According to HSE06 on r2SCAN geometries, the recoil ejection of SiF from the surface of clean Si(100)-p(2×2) buckled-dimer surface after addition of 0.8 HF per nm² (surface-normal impulse toward the vacuum on all of SiF, linked to the slab by 3 Si–Si bonds, its Si located 1.49 Å below the uppermost atom, 1.18 nm² cell at 0 K) (remark: the same calculation in r2SCAN missed its lab check on differences between elements' cohesive energies) has a frozen-atom removal energy (to take neutral SiF far away with every atom frozen) of 6.38 eV.